Simulation summary

Formula & Case & Method & Metastable transition level ε(3+/2+) measured from the VBM [eV] & Metastable transition level ε(0/1-) measured from the VBM [eV] & Metastable transition level ε(1-/2-) measured from the VBM [eV] & Metastable transition level ε(2-/3-) measured from the VBM [eV] & Metastable transition level ε(3-/4-) measured from the VBM [eV] \\
\hline
baddeleyite-type HfO2 & carbon–magnesium complex (C(O)–Mg(Hf)) & r2SCAN & 0.62 & 2.95 & 2.96 & 2.98 & 3.15 \\